Ca2Fe7O11 (space group C2/m) / r2SCAN / V/N: 10.5 Å3/atom